Calculated properties

## borophosphosilicate glass with three B and two P to 14 Si (modelled as Si28B6P4O75), reaction B-O + HCl → B-Cl + H-O of one molecule with one B-O bond, at one 1.38 Å bond picked as typical, with the attacked B bonded to 3 O, and the leaving O to 1 B and 1 P at an angle of 142° to the bond
r2SCAN+rVV10 results
remark: not checked against measurements; the glass is a bond-switching model
energy of the molecular precursor state relative to the gas-phase molecule plus the empty glass: -0.20 eV

## hydrogenated amorphous silicon carbide (SiC:H) with 42% H (modelled as Si40C44H60), reaction Si-CH3 + HCl → Si-Cl + CH4 of one molecule with one Si-CH3 bond, at one 1.89 Å bond picked as typical, with the attacked Si bonded to 3 C and 1 Si, and the leaving C to 3 H and 1 Si at angles of 107°, 107° and 119° to the bond
PBE0-D3(BJ) on r2SCAN+rVV10 geometries results
remark: not checked against measurements; the glass is a bond-switching model
energy of the molecular precursor state relative to the gas-phase molecule plus the empty glass: -0.53 eV

## amorphous SiOCN network in which 11% of the atoms are hydrogen (simulation cell Si₄₀O₄₀N₁₈C₁₀H₁₄), reaction Si-N + H2O → Si-OH + H-N of one molecule with one Si-N bond, one reaction site picked for a low-lying product, bond length 1.75 Å, first shell of the attacked Si: 2 O and 2 N, of the leaving N: 3 Si at 125° and 126° to the bond
PBE0-D3(BJ) on r2SCAN+rVV10 geometries results
remark: not checked against measurements; the glass is a bond-switching model
energy of the molecular precursor state relative to the gas-phase molecule plus the empty glass: -0.64 eV

## amorphous SiO_x (x = 1.75) in a supercell of composition Si₄₀O₇₀, reaction Si-O + HF → Si-F + H-O of one molecule with one Si-O bond, single reaction site picked for a low TS: breaking bond 1.63 Å, first shell of attacked Si 4 O, first shell of leaving O 2 Si, angle at leaving atom 119°
r2SCAN+rVV10 results
remark: not checked against measurements; the glass is a bond-switching model
energy of the molecular precursor state relative to the gas-phase molecule plus the empty glass: -0.40 eV

## amorphous SiBCN network in which 8% of the atoms are hydrogen (simulation cell Si₂₈B₂₄N₅₄C₈H₁₀), reaction Si-C + H2O → Si-OH + H-C of one molecule with one Si-C bond, one 1.82 Å Si-C bond singled out for a low TS, attacked Si center bearing 3 N and 1 C, outgoing C attached to 1 B and 2 Si with its other bonds 106° and 133° from the one that breaks
PBE0-D3(BJ) on r2SCAN+rVV10 geometries results
remark: not checked against measurements; the glass is a bond-switching model; other bonds change too; this glass's gap and easiest reactions may be those of defects; counted from a lower form of the glass
energy of the molecular precursor state relative to the gas-phase molecule plus the empty glass: -0.65 eV

## glassy Zn₂SiO₄, reaction Si-O + HF → Si-F + H-O of one molecule with one Si-O bond, for one 1.6 Å Si–O bond chosen for a low-energy transition state, attacked Si bonded to 4 O, leaving O bonded to 1 Si and 1 Zn with a bond angle of 109°
r2SCAN on r2SCAN+rVV10 geometries results
remark: not checked against measurements; a learned potential made the glass; other bonds change too; the search is unsure in glasses with a metal; the molecule is no longer intact at the start
energy of the molecular precursor state relative to the gas-phase molecule plus the empty glass: -1.07 eV

## glassy SiO₂, reaction Si-O + NH3 → Si-NH2 + H-O of one molecule with one Si-O bond, at one Si–O–Si bridge of 157° chosen for a low-energy transition state and product, scissile bond 1.65 Å, 4 O around the attacked Si, 2 Si around the leaving O
PBE0-D3(BJ) on r2SCAN+rVV10 geometries results
remark: not checked against measurements; a learned potential made the glass
energy of the molecular precursor state relative to the gas-phase molecule plus the empty glass: -0.30 eV

## porous organosilicate glass (SiCOH) with a CH3:Si ratio of 2:3 (Si₂₇C₁₈O₄₅H₅₄ model), reaction Si-O + NH3 → Si-NH2 + H-O of one molecule with one Si-O bond, attack at the Si of one SiO3C1 unit, 1.64 Å bond picked for low saddle-point energy, leaving O shared by 2 Si with a bridging angle of 128°
r2SCAN+rVV10 results
remark: not checked against measurements; the glass is a bond-switching model
energy of the molecular precursor state relative to the gas-phase molecule plus the empty glass: -0.15 eV